| formula | case | functional | remark | ΔE_rxn (electronic) [eV] | reaction Gibbs energy at 200 °C with all gaseous species at partial pressures of 1 bar [eV] | reaction Gibbs energy at 300 °C with all gaseous species at partial pressures of 1 bar [eV] | reaction Gibbs energy at 400 °C with all gaseous species at partial pressures of 1 bar [eV] |
|---|---|---|---|---|---|---|---|
| nickel film growth reaction Ni(CH2CHCH2)2(g) + 12 H2O2(g) → Ni(s) + 6 CO2(g) + 5 H2(g) + 12 H2O(g) | - | RPBE//rev-vdW-DF2 | this method missed its lab check, putting depositions too far uphill | -37.54 | -44.51 | -45.74 | -46.96 |
| formation of W(s), C6H6(g), 6 HCN(g) and 6 H2(g) from W(C6H6)2(g) and 3 N2H4(g) | - | optB88-vdW//rev-vdW-DF2 | this method missed its lab check, putting depositions too far uphill | 4.05 | -3.87 | -5.17 | -6.48 |
| the reaction Sc(N(CH3)2)3(g) + SiHCl3(g) → ScSi(s) + 14/5 CH3NCH2(g) + 1/5 HCN(g) + 1/2 H2(g) + 1/5 CH4(g) + 3 HCl(g) | - | RPBE//rev-vdW-DF2 | this method missed its lab check, putting depositions too far uphill | 4.53 | 0.94 | 0.29 | -0.35 |
| reaction 5 Mo((CH3)3CN)2(N(CH3)2)2(g) + 3/2 Si2Cl6(g) → Mo5Si3(s) + 10 CH3C(CH2)CH3(g) + 10 CH3NCH2(g) + 11/2 H2(g) + 5 N2(g) + 9 HCl(g) | - | rev-vdW-DF2 | this method missed its lab check, putting depositions too far uphill | 23.30 | -3.86 | -8.72 | -13.59 |
| reaction Ti(N(CH3)2)4(g) + 1/3 Si3H8(g) → TiSi(s) + 4 CH3NCH2(g) + 10/3 H2(g) | - | RPBE//rev-vdW-DF2 | this method missed its lab check, putting depositions too far uphill | 3.99 | -0.53 | -1.32 | -2.11 |
| reaction Ru(acac)3(g) + 45/16 Al(CH3)3(g) → Ru(s) + 45/16 Al(acac)(CH3)2(g) + 3/8 CHCCHCO(g) + 9/4 CH4(g) | acac: acetylacetonate | optB88-vdW//rev-vdW-DF2 | this method missed its lab check, putting depositions too far uphill | -6.26 | -7.04 | -7.20 | -7.35 |
| reaction CoCp(CO)2(g) + 12 N2O(g) → Co(s) + 7 CO2(g) + 5/2 H2(g) + 12 N2(g) | - | RPBE//rev-vdW-DF2 | this method missed its lab check, putting depositions too far uphill | -29.39 | -35.89 | -37.05 | -38.24 |
| reaction Cu(hfac)(cod)(g) + 2/3 [AlH(CH3)2]3(g) → CuAl(s) + Al(hfac)(CH3)2(g) + cod(g) + 2 CH4(g) | cod: 1,5-cyclooctadiene, hfac: hexafluoroacetylacetonate | optB88-vdW//rev-vdW-DF2 | this method missed its lab check, putting depositions too far uphill | -2.65 | -3.93 | -4.21 | -4.47 |
| reaction 1/2 [Cu(iPr-amd)]2(g) + 7/2 [AlH(CH3)2]2(g) → CuAl2(s) + Al(iPr-amd)(CH3)2(g) + 4 Al(CH3)3(g) + 7/2 H2(g) | iPr-amd: N,N'-diisopropylacetamidinate | rev-vdW-DF2 | this method missed its lab check, putting depositions too far uphill | -0.29 | -3.58 | -4.21 | -4.84 |
| reaction Ni(tmeda)Cl2(g) + 3 SiH3N(CH3)2(g) → NiSi2(s) + tmeda(g) + 3 CH3NCH2(g) + SiCl2(g) + 6 H2(g) | tmeda: tetramethylethylenediamine | RPBE//rev-vdW-DF2 | this method missed its lab check, putting depositions too far uphill | 2.85 | -2.41 | -3.32 | -4.25 |
| reaction 7 AlH3(N(CH3)3)(g) + ZrCl4(g) → ZrAl3(s) + 4 AlH2Cl(g) + 7 N(CH3)3(g) + 13/2 H2(g) | - | optB88-vdW//rev-vdW-DF2 | this method missed its lab check, putting depositions too far uphill | 3.82 | -2.66 | -3.88 | -5.11 |
| TaBr5(g) + (5/3) (CH3)3CNH2(g) ⟶ TaN(s) + (5/3) CH3C(CH2)CH3(g) + (1/3) N2(g) + 5 HBr(g) | - | rev-vdW-DF2 | this method missed its lab check, putting depositions too far uphill | 3.85 | 0.27 | -0.33 | -0.92 |
| TiSi2 deposition via Ti(C6H6)2(g) + 2 SiH3CH3(g) → TiSi2(s) + C6H6(g) + 4 C2H2(g) + 5 H2(g) | - | optB88-vdW//rev-vdW-DF2 | this method missed its lab check, putting depositions too far uphill | 9.31 | 4.02 | 3.08 | 2.12 |
| the reaction Ir(hfac)(CO)2(g) + 9/2 CH3CH2OH(g) → Ir(s) + 9/2 CH3CHO(g) + 3/2 C2H2(g) + 4 CO(g) + 1/2 H2(g) + 6 HF(g) | hfac: hexafluoroacetylacetonate | rev-vdW-DF2 | this method missed its lab check, putting depositions too far uphill | 7.56 | -1.72 | -3.41 | -5.11 |
| reaction Mo(acac)3(g) + 5/4 CH3CH2OH(g) → Mo(s) + 7/2 CH3CCC(CH3)O(g) + 15/4 H2O(g) | acac: acetylacetonate | optB88-vdW//rev-vdW-DF2 | this method missed its lab check, putting depositions too far uphill | 8.77 | 3.83 | 2.88 | 1.94 |
| reaction 1/3 AlH3(N(CH3)3)(g) + 1/2 [RhCl(CO)2]2(g) → Rh(s) + 1/3 AlCl3(g) + 1/3 N(CH3)3(g) + 2 CO(g) + 1/2 H2(g) | - | rev-vdW-DF2 | this method missed its lab check, putting depositions too far uphill | 0.67 | -0.99 | -1.31 | -1.62 |
| reaction MoOCl4(g) + Si3H8(g) → MoSi2(s) + SiCl4(g) + 3 H2(g) + H2O(g) | - | rev-vdW-DF2 | this method missed its lab check, putting depositions too far uphill | -4.33 | -5.59 | -5.85 | -6.12 |
| growth of solid Ti5Si3 from vapor-phase reactants (5 Ti(C6H6)2 + 9 SiH2Cl2 → Ti5Si3 + 10 C6H6↑ + 6 SiHCl3↑ + 6 H2↑) | - | r2SCAN+rVV10//rev-vdW-DF2 | this method missed its lab check, putting depositions too far uphill | -6.32 | -10.76 | -11.66 | -12.56 |